Within r2SCAN+rVV10, rutile TiO₂ with 2 Ti replaced by Al and 1 oxygen vacancy in a supercell of 16 formula units (lowest arrangement found, (001) film at -1% biaxial strain, space group Fmm2) (remark: not checked against measurements; the rutile cell can't hold a distortion that may lower it) is found to have a strain energy relative to the stress-free cell of 6.4 meV per formula unit and a mean in-plane stress (positive if tensile) of -3.5 GPa.

An ordered alloy with Te on 1 of 16 Si sites in Si (Fd-3m) (neutral Si15Te cell of symmetry F-43m, in shear on (111) along [11-2], other stresses relaxed) was studied in RPBE, where its true shear stress (at 1.4% shear strain) equals 0.45 GPa, its true shear stress (at 3.5% shear strain) equals 1.03 GPa, its true shear stress (at 7% shear strain) equals 1.71 GPa, its true shear stress (at 10.5% shear strain) equals 2.31 GPa, its true shear stress (at 14% shear strain) equals 2.93 GPa and its true shear stress (at 17.5% shear strain) equals 3.50 GPa.

The reaction NH3(g) → NH2* + H* (dissociative adsorption) at neighbouring atoms of two dimers in one row (bare Ge and bare Ge) on unpassivated, adsorbate-free Si(001) surface, 2×1 (periodic surface cell, 2.36 nm²) was studied in rev-vdW-DF2//r2SCAN+rVV10 (remark: not checked against measurements; the adsorbed state is at another site), where its adsorption energy before reaction (negative if bound) equals -1.49 eV.

Within harmonic transition-state theory on r2SCAN+rVV10//rev-vdW-DF2, the reaction MoO₂I₂* + Al* → MoO₂I* + AlI* on the Mo(110) surface (remark: the same calculation in rev-vdW-DF2 missed its lab check on barriers) is found to have a log10 of the forward rate constant in s⁻¹ (200 °C, per site at unit coverages) of 4.1, a log10 of the forward rate constant in s⁻¹ (300 °C, per site at unit coverages) of 5.6 and a log10 of the forward rate constant in s⁻¹ (400 °C, per site at unit coverages) of 6.7.

Within rev-vdW-DF2//r2SCAN+rVV10, chlorotrimethylsilane adsorbed on clean W(110) (simulation cell cross-section 1.13 nm²) (remark: this method missed its lab check on desorption) is found to have a molecular adsorption energy (negative if bound) of -0.66 eV.

Within HISS, O vacancy near the amorphous ZrO₂/amorphous Al₂O₃ interface (interface 2, depth 0.5 Å into a-Al₂O₃, CN(Al) = 2, CN(Zr) = 1, Fermi energy at the a-ZrO₂ VBM, molecular O₂ as reference) (remark: one site in one model; not checked against measurements) is found to have a formation energy (charge +1) of 2.13 eV and a formation energy (charge 0) of 5.82 eV.

Within r2SCAN+rVV10//rev-vdW-DF2, the reaction HiPr-amd* → iPr-amd* + H* on Co(0001) (HiPr-amd: N,N'-diisopropylacetamidine, iPr-amd: N,N'-diisopropylacetamidinate) (remark: not checked against measurements) is found to have a reaction energy (each species adsorbed separately) of -0.67 eV.

MoCl5 adsorbed on a full inhibitor layer of butylphosphonic acid (bound by BuPO3H2 → PC4H10O3* + H*; 3.8 per nm²), less one molecule per cell, on clean C54-TiSi₂(001) surface (simulation cell cross-section 1.57 nm²) was studied in transition-state theory on r2SCAN+rVV10 (remark: not checked against measurements; the adsorbed precursor is ionized, so this holds only at about one per cell; the slab has a lower form; with estimated vibrations), where its Arrhenius activation energy of molecular desorption (400 °C) equals 2.13 eV, its log10 of the prefactor of molecular desorption in s⁻¹ (400 °C) equals 16.8, its log10 of the rate constant of molecular desorption in s⁻¹ (250 °C) equals -3.8, its log10 of the rate constant of molecular desorption in s⁻¹ (400 °C) equals 0.9 and its log10 of the rate constant of molecular desorption in s⁻¹ (550 °C) equals 3.8.

Within rev-vdW-DF2//r2SCAN+rVV10, SiMe2Cl2 adsorbed on amorphous Al2O3 with 7.2 OH per nm² (coverage 0.90 × 10¹⁴ cm⁻², molecular state) (remark: not checked against measurements; one small patch, and a learned potential made the glass; the surface is metastable, as it has a lower form; at best metastable, as a reacted form is lower in r2SCAN+rVV10) is found to have an adsorption energy (negative if bound) of -0.61 eV.

three-step thermal ALD of NiAl from successive exposures of Al/Ni-terminated NiAl(110) to [Ni(iPr-dad)2], Al(CH₃)₃ and H₂ (doses: 10 Pa for 2 s then 100 Pa for 10 s then 100 Pa for 10 s, with 5 s purges, iPr-dad: 1,4-diisopropyl-1,4-diazabutadiene) was studied in a mean-field microkinetic model on RPBE//rev-vdW-DF2 (worse than guessing on published processes) (remark: this model missed its lab check; the model has no sink for the precursor's carbon, so any that stays limits growth; no growth of NiAl, with solid C favoured; that may be false, as this functional puts deposition too far uphill; not yet steady), where its net Al growth per cycle (300 °C) equals 0.00 atoms/nm² and its net Ni growth per cycle (300 °C) equals 0.00 atoms/nm².

the C/Ir(111) adsorption system (θ_C = 1/4 ML) was studied in GGA-PBEsol (remark: the added element's arrangement is assumed), where its work function equals 5.72 eV.

Within CCSD(T)//ωB97X-D3(BJ), the gas-phase ion-pair formation e⁻ + GeH3(SMe) → GeH2(SMe)⁺ + H⁻ + e⁻ (remark: not checked against measurements) is found to have a thermochemical threshold energy at 0 K of 9.74 eV.